Q: What does r2SCAN+rVV10 give for trisilylamine adsorbed on bare C54-TiSi2(001) (0.64 intact molecules per nm²) (remark: the thin slab distorts; the surface is metastable, as it has a lower form; at best metastable, as a reacted form is lower in r2SCAN+rVV10; a bond of the surface opens)?
A: The adsorbate net charge from Bader analysis is -0.75 e and the work function shift upon adsorption is 0.07 eV.

Q: What does r2SCAN+rVV10 give for WCl5 on hydroxylated monoclinic HfO2(-111) with 2.3 terminal and 2.3 bridging OH per nm² (0.76 intact molecules per nm²) (remark: at best metastable, as a reacted form is lower in r2SCAN+rVV10; a bond of the surface opens)?
A: The adsorbate net charge from Bader analysis is -0.43 e, the vacuum energy level shift on adsorption is 1.03 eV and the size of the Hirshfeld-partitioned spin moment on the adsorbed species is 1.02 μ_B.

Task: estimate the rev-vdW-DF2 result for Ti(N(CH3)2)2(NH)Cl2 adsorbed on N/Ti-terminated TiN(100).
Answer: q_ads (Bader) -1.36 e, Δφ on adsorption at 1.34 nm² per adsorbate 1.28 eV and highest-frequency harmonic mode of the adsorbate 3403 cm-1

Task: estimate the r2SCAN+rVV10 result for atomic O adsorbed on bare Ge(111), with adatoms and rest atoms (2×2) (at an adsorbate coverage of 0.60 per square nanometre).
Answer: adsorbate net charge from Bader analysis -1.23 e, vacuum energy level shift on adsorption 0.05 eV and size of the Hirshfeld-partitioned spin moment on the adsorbed species 0.00 μ_B